rock-salt TiC (Fm-3m), partner: Ru(0001), face: (1 1 0) / r2SCAN+rVV10 / work of adhesion to Ru(0001) by r2SCAN+rVV10 2.92 J/m² / wetting ratio with Ru(0001) by r2SCAN+rVV10 0.45 / energy of the interface with Ru(0001) by r2SCAN+rVV10 3.48 J/m²